In2Ga5P5Sb2 [R3m], at 1.5 GPa by DFT (PBEsol) → volume per atom 23.4 A^3/atom
Cd2SbPO6 [Cmcm] by DFT (PBEsol) → volume per atom 14.4 A^3/atom